At the MS1 level, HgN3 (P21/c) shows a calculated band-gap energy of 2.66 eV. According to r2SCAN+D3(BJ), C$_{6}$H$_{16}$B$_{2}$Cl$_{4}$N$_{2}$ (P-1) has a calculated band-gap energy of 6.47 eV. At the optB88-vdW level, CsRbCaFeH6 (P3m1) shows a calculated band-gap energy of 0.43 eV. At the r2SCAN level, ZnCu$_{2}$Ag$_{2}$ (R-3m) shows a calculated band-gap energy of 0.00 eV. At the vdW-DF2 level, BaCaIn2Bi4 (Imma) (on the lattice of BaCaMg2Bi4) shows a calculated band-gap energy of 0.00 eV. According to PBEsol, ZrAuP2 (P4/nmm) has a calculated band-gap energy of 0.00 eV. According to HSE06, phi-AgIn2 (I4/mcm) (+0.75% uniaxial strain along [001]) has a calculated band-gap energy of 0.00 eV. In experiments on unstrained AgIn2 (C16, I4/mcm), the band gap is 0 eV (a metal, no gap). At the HSE06+D3(BJ) level, Pt$_{4}$NbS$_{4}$Se$_{6}$ (P3m1) shows a calculated band-gap energy of 0.00 eV. According to vdW-DF3-opt2, Ta$_{2}$O$_{5}$ (tantala) (C2/m) ([001] axis strained uniaxially by +2.4%) has a calculated band-gap energy of 3.33 eV. In experiments on unstrained Ta2O5 (phase not stated), the band gap is 4.2 eV (300 K). At the r2SCAN level, WScMg$_{2}$O$_{6}$ (R3) (ordering with R3 symmetry, 12% of pairs unlike) (remark: doubtful: the gap is so narrow that the bands may be crossed or inverted) shows a calculated band-gap energy of 0.06 eV. At the PBE0-1/3 level, PbBa$_{2}$Te$_{3}$ (P-3m1) ((0001) in-plane biaxial strain of +2%, no out-of-plane cell relaxation) shows a calculated band-gap energy of 3.23 eV. According to OFR2, Ga4Al3P2As5 (Imm2) (at 2 GPa) has a calculated band-gap energy of 1.46 eV.